Calculated properties

Q: What does r2SCAN+rVV10 give for an inhibitor layer of butanal (bound by butanal → C4H8O*) on Cu2O(100) with 5.6 bridging OH per 100 Å² (model for the native oxide on copper) (in-plane cell area 1.43 nm², areal density of 0.7 molecules/nm²) (remark: sensitive to the site; this layer may not form)?
A: The projected vdW area of the molecules per unit surface area, overlaps counted once is 0.19, the largest opening diameter is 10.4 angstrom and the mean molecular height above the surface, measured to the topmost atom is 3.9 angstrom.

Q: What does B2GP-PLYP-D3(BJ)//ωB97X-D3(BJ) give for the gas-phase dissociative electron attachment e⁻ + SiF2(OtBu) → SiF(OtBu) + F⁻ (remark: not checked against measurements)?
A: The thermodynamic energy threshold E_thr at 0 K is 1.17 eV.